Computed values

Calculations on the etch step (*Ge)GeF3 + HF(g) → *GeH + GeF4(g) (HF breaking the last Ge-Ge back bond; once the site has reacted with 2 F2) on germanium (100) surface in the 2×1 reconstruction with one fluorine atom at each end of every dimer (1.28 nm² cell) with r2SCAN+rVV10 (remark: other bonds change too) yield a zero-point correction to the activation barrier (from the adsorbed state) of -0.13 eV and a zero-point correction to the transition-state energy (relative to the separated reactants) of -0.06 eV. With r2SCAN+rVV10, we obtain for the etch step (*O)2SiF2 + HF(g) → (*O)SiF3 + *OH (HF breaking the Si-O back bond; once the site has reacted with 1 HF) on amorphous SiO₂ surface bearing 1.4 free OH groups per square nanometer (at the Si that starts bonded to F at 1.58, F at 1.58, O at 1.59 and O at 1.61 Å, whose 1.59 Å bond breaks, 1.45 nm² cell) (remark: one patch of a glass that a learned potential made; one site of one small amorphous model; the surface is metastable, as it has a lower form) a zero-point correction to the activation barrier (from the adsorbed state) of -0.08 eV, a zero-point correction to the transition-state energy (relative to the separated reactants) of 0.00 eV and a zero-point correction to the adsorption energy before reaction of 0.08 eV.